ScInN2(100) slab (C2/m, #12), 20.4 Å film / LDA / CBM depth below vacuum: 2.81 eV
Cd5S2Se2Te(100) slab (Imm2, #44), 8.6 Å film / rev-vdW-DF2 / CBM depth below vacuum: 4.32 eV
LiBr, (001) thin film, about 14 Å thick, with Na for the outermost Li / GGA-PBEsol / mean nearest-neighbor separation: 2.700 Å / out-of-plane distance between the outermost atoms: 11.33 Å / substituent–host nearest-neighbor distance in the film: 2.707 Å
RhPtO4 (Cmmm, #65), In(Rh), 1 in 4 / optB88-vdW / N(E) within ~0.4 eV of E_F: 0.553 states/eV per atom
MnPS3 (C2/m, #12), V(S)⁰ (site 1 of 2), 30-atom cell / LDA / M_tot per cell: 0.000 Bohr magnetons / highest spin moment of any atom: 4.508 Bohr magnetons
CsGaRe2O6 (P4/mmm, #123), Nb(Re), 1 in 6 / GGA-PBEsol / a: 5.915 Å / c lattice constant: 3.801 Å / avg. dopant–NN distance (6 neighbors): 2.054 Å / atomic volume change ΔΩ/Ω_0: 0.648 %
rock-salt CdS(001) slab (Fm-3m, #225), 10.8 Å film / vdW-DF2 / theoretical electronic band gap: 0.26 eV [experiment: bulk CdS (phase not stated): band gap = 2.4 eV (bulk macrocrystals)]
HfSnSSe3 (P3m1), Br substituting for S, 1 in 4 / PET-OMat-S+D3(BJ) (machine-learned potential) / substitutional energy: -0.21 eV
SiO2 (I-4), (110) surface, 6.3 Å film / GGA-PBE / mean nearest-neighbor separation: 1.599 Å / film thickness (nucleus to nucleus): 5.772 Å / separation of the closest pair of atoms: 1.533 Å
Al2CS (R3m, #160) / PET-OMAD-S (machine-learned potential) (remark: without LO-TO splitting) / top zone-centre optical mode: 727 cm-1
BaSr2Sn3O9 (P-3m1) / MACE-MPA-0 (machine-learned potential) / G_Hill: 80.02 GPa / Hill-averaged Young's modulus: 200.8 GPa / maximum zone-centre vibrational frequency of the computational cell: 735.1 cm-1 / ν_VRH: 0.255 / longitudinal sound velocity v_l (polycrystalline): 6.183 km s⁻¹ / v_t (polycrystal): 3.546 km s⁻¹
WMo2S3Se3 (Cm, #8), 2D form, 1 layer / rev-vdW-DF2 (remark: doubtful) / VBM depth below vacuum: 5.77 eV
Zr2NbMoN4 (Pmm2, #25) / GGA-PBE / N(E) within ~0.4 eV of E_F: 0.383 states/eV per atom
TiSiO4(100) slab (Cmmm, #65), 15.6 Å film / GGA-PBE / VBM depth below vacuum: 7.50 eV
GeSi9 (Cm, #8), Cu(i)⁰, 30-atom cell / GGA-PBEsol / maximum displacement of a host atom from its unrelaxed position: 0.074 Å
ZrSSe (Cm, #8), 2D form, 2 layers / r2SCANh / theoretical E_g (direct): 1.549 eV
Mg2ZnO3 (P2/m, #10), V(Mg)⁰ (site 1 of 3), 24-atom cell / LDA (remark: doubtful: the moment doesn't fit the electron count, so bands are partly filled on this k-mesh) / theoretical largest gap near E_F: 3.049 eV / theoretical energy gap between occupied and unoccupied states: 0.000 eV
AgAl6 (C2/m, #12), Al(Ag)⁰, 28-atom cell, Al-rich / GGA-PBEsol (remark: doubtful) / formation enthalpy: -0.13 eV
Ga2AlAs2Sb (Imm2, #44), V(Ga)⁰ (next to 4 As), 30-atom cell / mBJ (remark: doubtful: the moment doesn't fit the electron count, so bands are partly filled on this k-mesh) / theoretical largest gap near E_F: 1.033 eV / theoretical energy gap between occupied and unoccupied states: 0.000 eV
InGa3Te2S2 (P3m1), neutral Ga vacancy (site 2 of 3), 32-atom cell / PBE+D3(BJ) (remark: doubtful: the moment doesn't fit the electron count, so bands are partly filled on this k-mesh) / M_tot per cell: 0.678 Bohr magnetons / highest spin moment of any atom: 0.049 Bohr magnetons
Al5InGa2N8 (Cm) / PET-OMAD-S (machine-learned potential) / G_Hill: 98.39 GPa / Hill-averaged Young's modulus: 250.4 GPa / maximum zone-centre vibrational frequency of the computational cell: 715.8 cm-1 / energy relative to the composition-weighted average of In3GaN4 and Al3GaN4 in their Pm forms: 23.12 meV/atom
GaAlP2 (R3m, #160), Te(P) (next to 3 Al and 1 Ga), under +4.5% of biaxial strain in the (0001) plane ({111} on the underlying cubic axes), 1 in 14 / GGA-PBE (remark: doubtful: it includes the strain energy of another functional's geometry) / substitutional energy: 1.21 eV
zinc-blende InP (F-43m) / r²SCAN / longitudinal sound velocity v_l (polycrystalline): 4.926 km s⁻¹ / v_t (polycrystal): 2.702 km s⁻¹ / Debye temperature from elastic wave velocities: 303.6 K [experiment: longitudinal speed of sound = 4.99 km/s, transverse speed of sound = 3.1 km/s, Debye temperature = 425 K (quoted as acoustic-phonon Debye temperature, approximate)]
IrAsI (P3m1, #156), 2D form, 2 layers / GGA-PBE (remark: doubtful) / work function φ: 4.32 eV
Co4HfZrSi4 (Cmmm, #65) / GGA-PBE / mean atomic volume: 13.4 A^3/atom
wurtzite ZnS, V(S)⁰, 36-atom cell, Zn-rich / PBE+D4 (remark: doubtful: it includes the strain energy of another functional's geometry) / formation enthalpy: 1.93 eV
TaSiC2 (P6_3mc, #186) / r²SCAN / N(E) within ~0.4 eV of E_F: 0.342 states/eV per atom
CsAg3S2(100) slab (C2/m, #12), 7.3 Å film / PBE+D4 / CBM depth below vacuum: 3.09 eV
SrCa3O4 (R-3m, #166) / SevenNet-l3i5 (machine-learned potential) / mean atomic volume: 15.0 A^3/atom
ScRuB (P31m, #157), V(B)⁰ (9-fold site), 27-atom cell / GGA-PBEsol / average outward relaxation of the first-neighbor shell around the defect: 0.031 Å / maximum displacement of a host atom from its unrelaxed position: 0.066 Å
mitrofanovite Pt3Te4(10-11) slab, 3.4 Å film / GGA-PBE / mean nearest-neighbor separation: 2.589 Å / film thickness (nucleus to nucleus): 1.648 Å / separation of the closest pair of atoms: 2.558 Å
AlN, (10-10) thin film, about 8 Å thick, with B for the outermost Al / r²SCAN / CBM depth below vacuum: 2.99 eV